ordered LaIr2Sn1.5Ge0.5 (P-4m2), neutral Sn vacancy (4-fold site), 30-atom cell, from the pure elements by r2SCAN meta-GGA → defect formation energy 0.98 eV
Al4Ga2As3Sb3 (Pm), neutral Al vacancy (site 3 of 4), 24-atom cell, from the pure elements by AM05 (remark: doubtful: it includes the strain energy of another functional's geometry) → defect formation energy 1.81 eV
PbMgCs2 (Cmcm), neutral Pb-on-Mg antisite, 32-atom cell, from the pure elements by DFT (PBEsol) → defect formation energy 0.12 eV
IrRb4O4 (I4/m), neutral interstitial O, 36-atom cell, from the pure elements by DFT (PBEsol) (remark: not the ground state) → defect formation energy -0.79 eV
HfZrNbS6, neutral Nb-on-Zr antisite in a sheet, 36-atom cell, from the pure elements by r2SCAN meta-GGA → defect formation energy 1.70 eV
CsCl-type PdCa, neutral Ca vacancy, 32-atom cell, Ca-rich by SG4 (remark: doubtful: it includes the strain energy of another functional's geometry) → defect formation energy 3.03 eV
ordered SnS0.75Se0.25Te (Cm), neutral Sn vacancy (site 3 of 3), 48-atom cell, from the pure elements by MACE-MPA-0 (machine-learned potential) → defect formation energy 1.02 eV
ordered In0.375Ga0.5Al0.125N (R3m), neutral interstitial In, 48-atom cell, from the pure elements by r2SCAN meta-GGA → defect formation energy 5.32 eV